Computed values

Ru(0001) with 1 ML of H in fcc sites, surface Ru atom (bonded to 2 H and 9 Ru, and to Si of the adsorbate; 0.1 Å above the adsorbate-free surface's top heavy atom; one of 2 alike) beside intact adsorbed SiCl2, at a coverage of 0.99/nm² by r2SCAN on r2SCAN+rVV10 geometries (remark: a bond of the surface opens) -> ground-state q_Bader(Ru) -0.16 e, net Bader charge of the core-ionized ruthenium atom, core-hole charge included -0.46 e, peak-to-peak variation of the initial-state ruthenium 3d5/2 shift among like atoms 0.07 eV